crystal; system; functional; remark; result
clean (100) surface of silicon with p(2×2) ordering of buckled dimers; "Si atom (in C3H9Si; bonded to 3 C, and to Si of the surface) of reacted SiMe3F (split into C3H9Si (on Si) and F (on Si)), coverage 0.85 per nm²"; PBEsol ΔSCF on r2SCAN+rVV10 geometries; "its lab check passed, but had no case like this; other products may be lower"; "core-level Si 2p3/2 binding energy (from the vacuum level of the adsorbate-free surface, calibrated to one measured line) 104.82 eV; core-level Si 2p3/2 binding-energy shift (relative to the substrate's own line) 0.48 eV"
dried amorphous SiO2, with strained, exposed Si and 1.4 free OH per nm²; "surface Si atom (bonded to 3 O, and to O of the adsorbate; 1.3 Å below the adsorbate-free surface's top heavy atom) beside reacted MoOCl4 (inserted into a surface Si-O bond), coverage 0.69 per nm²"; r2SCAN ΔSCF on r2SCAN+rVV10 geometries; "its lab check passed, but had no case like this; one small patch, and a learned potential made the glass; the surface is metastable, as it has a lower form; other products may be lower"; "core-level Si 2p3/2 binding energy (from the vacuum level of the adsorbate-free surface, calibrated to one measured line) 109.09 eV; core-level Si 2p3/2 binding-energy shift (relative to the substrate's own line) 0.28 eV; initial-state part of the Si 2p3/2 shift (relative to the substrate's own line) 0.47 eV; final-state (screening) part of the Si 2p3/2 shift (relative to the substrate's own line) -0.19 eV"